Calculated properties

With r2SCAN, we obtain for a sheet of indium monotelluride (at the lattice parameters of InSe) a computed bandgap of 1.55 eV.
With PET-OMAD-S+D3(BJ) (machine-learned potential), we obtain for ordered Sn0.2Si0.8C in R3m (biaxial ε∥ = -1.5%, (0001) plane) a strain energy Es of 8.144 meV per atom and a direction-averaged in-plane stress σip (positive for tension) of -8.004 GPa.
Calculations on K4CuAgP2 in C2/m (biaxial ε∥ = +0.5%, (100) plane) with SevenNet-l3i5 (machine-learned potential) yield a strain energy Es of 0.144 meV per atom and a direction-averaged in-plane stress σip (positive for tension) of 0.163 GPa.
With PET-OMat-S (machine-learned potential), we obtain for Ti6PtPd in P4/mmm a Hill-averaged shear modulus GH of 25.27 GPa, an aggregate Young's modulus Y (VRH) of 71.07 GPa, a C11 of 162.3 GPa, a C12 of 113.1 GPa, a C13 of 111.5 GPa and a C33 of 142.9 GPa.